Relaxed structures from a DFT study of Cr on Ga's site at the perfect screw dislocation in GaAs (F-43m)

They can include metastable forms and reference structures, such as a clean host or a free molecule. Learned potentials proposed many of the starting structures, and made any amorphous part.

The defect in the dipole's cell (As288CrGa287, net moment 3 μB), relaxed in r2SCAN:
576
Lattice="21.2493 -19.6576 2.0034 20.655 19.6576 -2.0062 0 0 16.0337" pbc="T T T"
Ga 30.108 10.232 -0.974
As 27.777 9.465 -0.758
Ga 13.84 6.888 -0.671
As 13.844 9.341 -0.735
As 25.466 6.182 -0.569
Ga 16.157 10.178 -0.59
Ga 23.125 10.261 -0.569
As 16.154 12.634 -0.551
Ga 25.43 13.558 -0.593
As 18.511 6.125 -0.504
Ga 20.821 6.966 -0.49
As 20.81 9.422 -0.528
As 23.114 12.718 -0.505
Ga 18.463 13.476 -0.468
Ga 18.54 3.672 -0.365
As 18.438 15.93 -0.32
Ga 20.737 16.784 -0.293
Ga 40.729 0.403 0.027
As 20.661 19.234 -0.029
Ga 5.788 0.483 0.113
Ga 29.947 0.53 0.266
Ga 14.124 -2.955 0.379
As 5.687 2.923 0.386
Ga 35.979 3.61 0.429
As 33.67 2.737 0.6
Ga 8.003 3.696 0.622
As 11.854 -3.883 0.692
Cr 28.061 -2.688 0.676
As 8.009 6.162 0.738
Ga 11.812 -6.298 0.771
As 30.405 -6.951 0.868
Ga 31.287 6.95 0.901
As 10.337 9.396 0.998
As 31.292 9.409 0.979
As 9.461 -6.97 1.118
Ga 10.331 6.936 1.07
Ga 32.712 -6.146 1.216
As 28.942 6.245 1.208
Ga 12.667 10.171 1.222
As 32.699 -3.662 1.32
As 12.726 2.784 1.332
Ga 28.955 3.821 1.28
Ga 26.616 10.279 1.29
As 15.017 6.091 1.379
Ga 24.302 6.998 1.442
As 17.324 9.379 1.431
As 24.296 9.454 1.419
As 26.616 12.741 1.363
Ga 14.982 13.449 1.441
Ga 7.04 -2.767 1.528
Ga 15.03 3.633 1.52
As 21.99 6.158 1.521
Ga 17.331 6.923 1.477
Ga 19.636 10.219 1.478
As 19.625 12.673 1.531
Ga 21.934 13.515 1.524
As 4.739 -3.64 1.586
Ga 35.031 -2.926 1.597
As 26.671 2.884 1.551
As 10.71 -0.568 1.658
As 19.709 2.853 1.676
Ga 22.012 3.702 1.656
As 21.898 15.968 1.684
Ga 26.605 0.401 1.828
As 34.886 -0.482 1.91
Ga 12.944 0.368 1.916
As 17.502 -0.452 2.019
As 24.328 -0.396 1.96
Ga 2.282 0.439 2.005
Ga 19.794 0.406 1.96
Ga 37.212 0.375 2.009
As 6.956 -0.332 2.097
As 20.006 -16.805 2.293
Ga 22.309 -15.95 2.308
As 22.217 -3.689 2.271
Ga 17.573 -2.903 2.271
Ga 24.528 -2.836 2.289
As 22.285 -13.496 2.445
As 19.928 -6.984 2.439
Ga 22.24 -6.141 2.443
As 15.272 -3.752 2.401
As 37.166 2.816 2.386
Ga 4.533 3.731 2.408
Ga 17.626 -12.742 2.49
Ga 24.596 -12.659 2.519
As 17.623 -10.283 2.541
As 24.597 -10.2 2.549
Ga 19.937 -9.441 2.491
Ga 15.282 -6.205 2.537
As 15.31 -13.583 2.589
As 26.93 -6.899 2.613
Ga 10.612 -2.914 2.611
Ga 26.909 -9.355 2.684
As 29.354 -3.717 2.668
As 9.175 3.013 2.724
Ga 32.474 3.629 2.739
Ga 12.967 -9.478 2.757
As 12.971 -7.028 2.771
As 32.476 6.097 2.832
Ga 29.281 -6.151 2.859
Ga 30.014 0.578 2.879
Ga 30.112 10.245 3.036
Ga 9.075 0.607 3.068
As 11.523 6.106 3.144
As 33.922 -7.035 3.214
Ga 8.289 -6.101 3.187
As 30.129 2.986 3.235
Ga 11.524 3.639 3.233
Ga 13.841 6.916 3.342
Ga 27.782 7.004 3.267
As 13.832 9.377 3.278
As 27.784 9.46 3.265
As 8.314 -3.63 3.362
Ga 31.593 -2.964 3.422
As 25.471 6.173 3.433
Ga 16.152 10.19 3.419
Ga 23.121 10.253 3.439
Ga 25.426 13.549 3.408
Ga 25.493 3.714 3.544
As 18.502 6.114 3.504
Ga 20.814 6.959 3.516
As 20.807 9.414 3.479
As 16.144 12.646 3.459
As 23.112 12.709 3.501
Ga 18.455 13.485 3.544
As 36.222 -3.754 3.581
Ga 3.543 -2.833 3.65
As 16.216 2.811 3.583
Ga 18.527 3.658 3.645
Ga 38.522 -2.904 3.703
As 23.185 2.888 3.676
As 18.424 15.94 3.695
Ga 20.725 16.792 3.722
As 27.901 -0.382 3.829
As 38.454 -0.452 3.95
As 3.384 -0.394 3.992
As 20.96 -0.422 3.986
Ga 16.262 0.372 3.962
Ga 23.237 0.44 3.953
Ga 40.746 0.404 4.003
As 20.634 19.241 3.997
As 13.934 -0.482 4.066
Ga 5.652 0.44 4.077
Ga 33.887 0.358 4.061
As 23.479 -16.77 4.288
Ga 18.824 -15.998 4.328
As 18.749 -3.725 4.284
Ga 21.053 -2.87 4.251
As 31.656 -0.591 4.312
Ga 18.766 -6.178 4.437
As 25.705 -3.643 4.377
Ga 14.079 -2.927 4.386
As 5.708 2.908 4.396
As 18.8 -13.541 4.473
As 25.761 -13.473 4.53
Ga 21.113 -12.696 4.458
As 21.106 -10.239 4.498
Ga 23.421 -9.398 4.536
As 16.457 -7.021 4.526
As 23.415 -6.941 4.474
Ga 28.029 -2.819 4.451
Ga 35.98 3.63 4.456
Ga 14.144 -12.765 4.64
Ga 16.459 -9.476 4.562
Ga 25.732 -6.1 4.564
As 33.676 2.778 4.642
Ga 28.074 -12.655 4.704
As 14.147 -10.312 4.71
As 28.078 -10.204 4.712
As 11.745 -3.663 4.677
Ga 7.996 3.832 4.683
Ga 11.76 -6.149 4.771
As 7.988 6.254 4.763
As 30.434 -7.012 4.909
Ga 31.283 6.936 4.901
Ga 30.412 -9.454 4.967
As 10.345 9.396 5.022
As 31.289 9.397 4.981
As 9.451 -6.948 5.134
Ga 10.336 6.943 5.086
Ga 32.778 -6.317 5.228
As 28.963 6.154 5.227
As 32.834 -3.902 5.33
Ga 28.961 3.685 5.334
Ga 12.67 10.173 5.271
Ga 26.604 10.286 5.293
As 12.718 2.736 5.372
As 15.011 6.073 5.384
Ga 24.299 6.985 5.446
As 17.322 9.376 5.436
As 24.293 9.443 5.424
As 26.6 12.739 5.373
Ga 7.059 -2.81 5.502
Ga 15.027 3.608 5.536
As 21.986 6.156 5.526
Ga 17.326 6.917 5.485
Ga 19.636 10.218 5.483
As 19.628 12.676 5.536
Ga 14.985 13.443 5.468
Ga 21.94 13.52 5.529
As 4.744 -3.656 5.586
Ga 35.09 -2.96 5.613
As 26.647 2.906 5.564
Ga 9.038 0.555 5.675
As 19.709 2.851 5.678
Ga 22.013 3.703 5.658
As 21.908 15.976 5.686
Ga 26.743 0.461 5.819
As 35.138 -0.508 5.937
Ga 19.778 0.401 5.935
As 17.497 -0.461 5.964
As 6.83 -0.389 6.027
As 24.435 -0.384 5.969
Ga 37.379 0.377 6.021
Ga 12.848 0.329 6.13
Ga 2.275 0.44 6.051
As 20.006 -16.807 6.296
Ga 22.308 -15.958 6.311
As 22.216 -3.682 6.295
Ga 17.566 -2.909 6.261
Ga 24.522 -2.826 6.325
As 15.266 -3.761 6.379
As 37.195 2.812 6.388
Ga 4.53 3.731 6.391
As 22.286 -13.503 6.451
Ga 17.629 -12.734 6.503
Ga 24.597 -12.662 6.528
Ga 19.938 -9.437 6.503
As 19.93 -6.981 6.453
Ga 15.279 -6.215 6.531
Ga 22.243 -6.138 6.455
As 15.315 -13.569 6.61
As 17.624 -10.277 6.555
As 24.59 -10.208 6.556
As 26.903 -6.929 6.613
As 29.232 -3.665 6.622
Ga 12.962 -9.483 6.73
Ga 26.909 -9.386 6.687
As 12.961 -7.029 6.718
As 9.17 2.868 6.657
Ga 29.225 -6.121 6.811
Ga 10.609 -3.016 6.824
Ga 32.432 3.64 6.779
As 32.46 6.105 6.847
As 31.648 -0.594 6.906
Ga 30.107 10.232 7.041
As 10.694 -0.591 7.081
Ga 8.268 -6.109 7.207
Ga 31.566 -3.019 7.189
Ga 11.479 3.637 7.213
As 11.508 6.099 7.155
Ga 27.774 7.015 7.239
As 33.921 -7.034 7.297
As 30.123 2.868 7.324
As 13.844 9.339 7.289
As 27.777 9.462 7.255
As 8.271 -3.652 7.401
As 25.467 6.175 7.44
Ga 13.84 6.885 7.35
Ga 16.157 10.177 7.431
Ga 23.125 10.26 7.443
Ga 25.43 13.558 7.422
As 18.51 6.124 7.511
Ga 20.821 6.966 7.524
As 20.811 9.421 7.487
As 16.153 12.633 7.473
As 23.115 12.717 7.509
As 36.222 -3.762 7.628
As 16.24 2.816 7.598
Ga 18.539 3.671 7.649
Ga 25.484 3.719 7.577
Ga 18.461 13.476 7.553
Ga 38.516 -2.907 7.732
Ga 3.558 -2.825 7.652
As 23.175 2.888 7.68
As 18.434 15.93 7.706
Ga 20.735 16.785 7.729
As 27.785 -0.395 7.935
Ga 33.801 0.326 7.859
Ga 23.225 0.437 7.923
As 38.449 -0.459 8.023
As 3.484 -0.38 8.006
As 20.93 -0.419 7.978
Ga 16.425 0.38 7.964
Ga 40.73 0.403 8.045
As 20.66 19.234 7.99
As 14.185 -0.505 8.052
Ga 5.788 0.484 8.131
As 23.473 -16.766 8.301
Ga 18.837 -15.988 8.337
As 18.724 -3.72 8.292
Ga 21.025 -2.867 8.256
Ga 29.989 0.553 8.308
Ga 18.753 -6.175 8.445
As 25.699 -3.655 8.397
Ga 14.124 -2.956 8.393
As 5.687 2.925 8.404
Ga 35.979 3.608 8.447
As 18.809 -13.536 8.481
As 25.764 -13.471 8.542
Ga 21.118 -12.695 8.464
As 21.109 -10.24 8.506
Ga 23.422 -9.4 8.545
As 16.441 -7.014 8.536
As 23.412 -6.946 8.485
Ga 28.011 -2.809 8.507
Ga 16.447 -9.472 8.572
Ga 25.727 -6.109 8.575
As 33.672 2.734 8.617
Ga 8.003 3.698 8.64
Ga 14.131 -12.748 8.652
Ga 28.071 -12.63 8.748
As 14.126 -10.284 8.719
As 28.077 -10.181 8.739
As 11.854 -3.883 8.707
Ga 11.813 -6.298 8.787
As 8.009 6.165 8.756
As 30.404 -6.948 8.887
Ga 31.287 6.955 8.917
Ga 30.409 -9.412 8.967
As 10.33 9.412 9.025
As 31.293 9.413 8.996
As 9.461 -6.97 9.134
Ga 10.327 6.946 9.093
Ga 32.712 -6.148 9.237
As 28.941 6.254 9.224
Ga 12.664 10.175 9.243
As 32.695 -3.663 9.338
Ga 28.949 3.832 9.296
Ga 26.617 10.279 9.303
As 12.728 2.782 9.35
As 15.019 6.088 9.398
Ga 24.301 7.001 9.449
As 17.327 9.377 9.449
As 24.297 9.456 9.43
As 26.617 12.741 9.378
Ga 7.04 -2.767 9.544
Ga 15.032 3.631 9.538
As 21.99 6.158 9.534
Ga 17.334 6.921 9.494
Ga 19.639 10.217 9.494
As 19.626 12.672 9.549
Ga 14.976 13.45 9.462
Ga 21.936 13.514 9.541
As 4.739 -3.64 9.602
Ga 35.027 -2.926 9.617
As 26.659 2.908 9.574
As 10.71 -0.569 9.674
As 19.708 2.852 9.689
Ga 22.009 3.703 9.667
As 21.899 15.967 9.701
As 34.886 -0.481 9.925
Ga 12.945 0.367 9.933
Ga 26.599 0.439 9.879
As 17.498 -0.453 10.033
As 24.332 -0.393 9.979
Ga 2.282 0.44 10.023
Ga 19.789 0.405 9.973
Ga 37.213 0.375 10.025
As 6.956 -0.332 10.113
As 20.007 -16.805 10.31
Ga 22.31 -15.951 10.326
As 22.194 -3.69 10.296
Ga 17.57 -2.904 10.284
Ga 24.493 -2.833 10.329
As 15.27 -3.752 10.416
As 37.167 2.816 10.403
Ga 4.534 3.734 10.426
As 22.284 -13.497 10.462
Ga 17.625 -12.743 10.508
Ga 24.596 -12.659 10.536
Ga 19.934 -9.443 10.508
As 19.923 -6.987 10.457
Ga 22.232 -6.142 10.461
As 15.309 -13.584 10.606
As 17.62 -10.285 10.558
As 24.593 -10.2 10.566
As 26.91 -6.9 10.629
Ga 15.282 -6.205 10.554
Ga 10.613 -2.915 10.627
Ga 26.906 -9.355 10.702
As 29.257 -3.62 10.661
As 9.176 3.013 10.741
Ga 12.967 -9.476 10.774
As 12.971 -7.027 10.788
Ga 29.238 -6.088 10.828
Ga 32.474 3.637 10.753
As 32.477 6.103 10.848
Ga 30.017 0.604 10.914
Ga 9.075 0.608 11.084
Ga 30.113 10.249 11.053
As 33.913 -7.03 11.239
Ga 8.29 -6.1 11.203
Ga 11.525 3.64 11.249
As 11.524 6.108 11.16
As 30.126 3.01 11.254
Ga 27.781 7.013 11.282
As 13.833 9.378 11.295
As 27.784 9.468 11.282
As 8.315 -3.63 11.378
Ga 31.554 -2.913 11.399
As 25.463 6.2 11.448
Ga 13.842 6.917 11.358
Ga 16.153 10.19 11.435
Ga 25.428 13.548 11.424
Ga 25.476 3.75 11.549
As 18.505 6.113 11.52
Ga 20.817 6.958 11.531
As 20.809 9.413 11.495
Ga 23.123 10.252 11.455
As 16.144 12.646 11.475
As 23.114 12.708 11.517
As 36.202 -3.753 11.609
As 16.218 2.81 11.601
Ga 18.455 13.484 11.56
Ga 38.508 -2.905 11.727
Ga 3.544 -2.833 11.667
As 23.178 2.896 11.688
Ga 18.529 3.657 11.661
As 18.423 15.94 11.711
Ga 20.725 16.791 11.738
As 27.892 -0.329 11.862
As 38.45 -0.452 11.969
As 3.386 -0.394 12.009
As 20.948 -0.42 11.999
Ga 16.262 0.371 11.979
Ga 23.221 0.447 11.96
Ga 40.745 0.403 12.021
As 20.634 19.24 12.014
As 13.935 -0.484 12.083
Ga 5.653 0.44 12.094
Ga 33.892 0.368 12.075
As 23.48 -16.768 12.306
Ga 18.825 -15.997 12.345
As 18.736 -3.725 12.304
Ga 21.034 -2.869 12.269
As 31.656 -0.565 12.333
As 25.682 -3.629 12.398
Ga 14.079 -2.927 12.403
As 5.709 2.909 12.413
As 18.801 -13.541 12.491
As 25.762 -13.469 12.548
Ga 21.113 -12.695 12.475
As 21.106 -10.238 12.515
As 16.456 -7.021 12.544
As 23.412 -6.937 12.492
Ga 18.765 -6.179 12.456
Ga 27.982 -2.755 12.5
Ga 35.983 3.634 12.472
Ga 16.459 -9.475 12.58
Ga 23.421 -9.395 12.553
Ga 25.725 -6.087 12.585
Ga 14.146 -12.762 12.656
Ga 28.076 -12.649 12.722
As 14.147 -10.31 12.727
As 28.075 -10.195 12.731
As 11.745 -3.663 12.694
As 33.678 2.785 12.655
Ga 7.997 3.834 12.7
Ga 11.761 -6.147 12.788
As 7.988 6.256 12.778
As 30.395 -6.937 12.913
Ga 31.284 6.94 12.918
Ga 30.394 -9.403 12.978
As 10.34 9.413 13.022
As 31.29 9.401 12.999
Ga 10.334 6.954 13.093
As 9.452 -6.945 13.151
Ga 32.755 -6.294 13.239
As 28.962 6.168 13.245
As 32.765 -3.88 13.337
Ga 28.955 3.704 13.349
Ga 12.667 10.183 13.281
Ga 26.605 10.289 13.312
As 12.72 2.734 13.387
As 15.013 6.073 13.4
As 24.293 9.449 13.445
As 26.601 12.74 13.391
Ga 7.061 -2.81 13.518
As 21.985 6.16 13.545
Ga 17.329 6.916 13.501
Ga 24.297 6.993 13.468
As 17.324 9.375 13.451
Ga 19.638 10.217 13.5
Ga 14.98 13.446 13.48
Ga 21.942 13.519 13.545
As 4.747 -3.656 13.602
Ga 35.047 -2.954 13.633
As 26.628 2.962 13.569
Ga 15.028 3.608 13.553
As 19.63 12.674 13.55
Ga 9.039 0.555 13.69
As 19.709 2.853 13.697
Ga 22.011 3.707 13.674
As 21.911 15.975 13.7
Ga 26.703 0.538 13.806
As 17.495 -0.46 13.982
As 35.13 -0.503 13.957
As 6.831 -0.39 14.043
As 24.418 -0.366 13.97
Ga 19.775 0.403 13.952
Ga 37.376 0.377 14.039
Ga 12.85 0.328 14.147
Ga 2.275 0.44 14.068
As 20.006 -16.807 14.313
Ga 22.309 -15.957 14.328
As 22.207 -3.674 14.309
Ga 17.562 -2.908 14.281
Ga 24.507 -2.808 14.346
As 15.263 -3.761 14.398
As 37.195 2.813 14.405
Ga 4.53 3.731 14.407
As 22.288 -13.501 14.468
Ga 17.631 -12.731 14.52
Ga 24.598 -12.658 14.546
Ga 19.941 -9.433 14.521
As 19.934 -6.977 14.472
Ga 15.279 -6.214 14.549
Ga 22.246 -6.128 14.475
As 15.317 -13.566 14.627
As 17.627 -10.274 14.573
As 24.591 -10.202 14.573
As 26.9 -6.919 14.631
Ga 12.963 -9.482 14.747
Ga 26.909 -9.379 14.707
As 12.961 -7.027 14.735
As 29.124 -3.58 14.712
As 9.17 2.868 14.673
Ga 10.61 -3.016 14.841
Ga 32.429 3.633 14.792
Ga 29.203 -6.066 14.852
As 31.645 -0.587 14.925
As 32.456 6.1 14.863
As 10.695 -0.591 15.099
Ga 8.269 -6.108 15.225
Ga 31.517 -3.006 15.232
Ga 11.48 3.638 15.224
As 11.508 6.1 15.161
As 33.913 -7.022 15.302
As 30.111 2.86 15.332
Ga 27.773 7.018 15.261
As 8.272 -3.651 15.419
As 36.211 -3.759 15.634
As 16.241 2.817 15.616
Ga 25.48 3.726 15.602
Ga 38.51 -2.906 15.743
Ga 3.56 -2.825 15.667
As 23.173 2.893 15.699
As 27.727 -0.403 15.838
Ga 33.799 0.332 15.882
Ga 23.221 0.442 15.935
As 38.447 -0.459 16.04
As 3.485 -0.381 16.022
As 20.927 -0.416 15.996
Ga 16.426 0.381 15.983
As 14.186 -0.505 16.071
As 23.473 -16.767 16.318
As 18.725 -3.719 16.312
Ga 21.027 -2.864 16.274
Ga 18.838 -15.986 16.354
As 25.771 -3.592 16.366
As 18.812 -13.532 16.497
Ga 21.123 -12.688 16.481
As 21.118 -10.23 16.523
As 23.435 -6.922 16.503
Ga 18.755 -6.174 16.463
As 25.765 -13.471 16.558
Ga 16.448 -9.472 16.59
Ga 23.434 -9.384 16.563
As 16.442 -7.014 16.553
Ga 25.756 -6.062 16.593
Ga 14.129 -12.75 16.669
As 14.125 -10.286 16.736
Ga 28.072 -12.63 16.765
As 28.079 -10.181 16.755
Ga 30.413 -9.414 16.977
